Calculated properties

At the PBEsol level, CrCoNi2S4 [P-42m] shows a density of states within about 0.4 eV of the Fermi level of 0.735 states/eV per atom, a spin polarisation near the Fermi level of -8.83 %, a largest spin moment on one atom of 1.064 μB and an energy of mixing from CrNi3S4 and CrCo3S4 in the P-43m structure of -0.147 meV/atom. At the PBEsol level, the point defect S_Te in Sb3Te2Se2 [C2/m] (25% S) shows a density of states within about 0.4 eV of the Fermi level of 0.385 states/eV per atom. According to LDA, a neutral Pd vacancy (4-fold site) in Ba2Pd3AgIn4 [C222] (30-atom cell) has a density of states within about 0.4 eV of the Fermi level of 0.616 states/eV per atom. According to r2SCAN, Li substituting for Cu (site 1 of 4) in PdAu2Cu4Sn5 [P3m1] (1 in 12) has a density of states within about 0.4 eV of the Fermi level of 0.383 states/eV per atom. According to LDA, the point defect Fe_Pd (site 1 of 4) in keithconnite (Pd20Te7) (1 in 20) has a density of states within about 0.4 eV of the Fermi level of 0.522 states/eV per atom, a spin polarisation near the Fermi level of -16.48 %, a net spin moment of the cell of 3.214 μB and a largest spin moment on one atom of 2.883 μB. According to r²SCAN+D3(BJ), the point defect N_Te (site 2 of 2) in mitrofanovite Pt3Te4 (1 in 16) has a density of states within about 0.4 eV of the Fermi level of 0.333 states/eV per atom. At the optB88-vdW level, VCuZn6 [P4/mmm] shows a density of states within about 0.4 eV of the Fermi level of 0.441 states/eV per atom. According to OFR2, NiRh2S4 [Fd-3m] has a density of states within about 0.4 eV of the Fermi level of 0.630 states/eV per atom. According to HSE06, CaPdIn5 [P4/mmm] has a density of states within about 0.4 eV of the Fermi level of 0.297 states/eV per atom. According to SCAN+rVV10, HfZr3Zn8 [P3m1] has a density of states within about 0.4 eV of the Fermi level of 0.911 states/eV per atom. At the PBEsol level, the point defect V_Mg⁰ (next to 10 Mg) in SrMg11Ni [P-1] (26-atom cell) shows a density of states within about 0.4 eV of the Fermi level of 0.541 states/eV per atom. At the r²SCAN+SOC level, Ca3Pt7Al2 [C2/m] shows a density of states within about 0.4 eV of the Fermi level of 0.418 states/eV per atom.